| Compound | Space group | Case | Method | Remark | Result |
|---|---|---|---|---|---|
| NaAuTe2 (sodium gold telluride) | C2/m, no. 12 | - | WC | doubtful: it relaxed to a cell whose proportions differ from the given one's by over 8% | volume 31 Å³ per atom |
| C2H8N6NiS2 | P21/c, no. 14 | at a pressure of 2 GPa | MGGAC | doubtful | hole effective mass m_h* harmonically averaged over directions 4.634 mₑ |
| chalcopyrite copper aluminum diselenide | - | [001] axis strained uniaxially by +0.5% | DFT (PBEsol) | - | electron effective mass 0.11 mₑ |
| TiNbSe2Te2 | C2/m, no. 12 | - | r²SCAN+D3(BJ) | - | ΔH_f -0.8 eV atom⁻¹ |
| Ti3VB4 | Cm | - | r2SCAN meta-GGA | - | volume 10 Å³ per atom |
| Mg-Pt-Ga compound MgPtGa | P-6m2, no. 187 | - | DFT (PBEsol) | - | volume 16 Å³ per atom |
| Ta-Ag compound TaAg | P4/nmm, no. 129 | - | r²SCAN+rVV10 | doubtful: it includes the strain energy of another functional's geometry | ΔH_f 0.3 eV atom⁻¹ |
| Sc2Rh4Pd2B (scandium rhodium palladium boride) | I4/mmm, no. 139 | - | r2SCAN meta-GGA | - | ΔH_f -0.8 eV atom⁻¹ |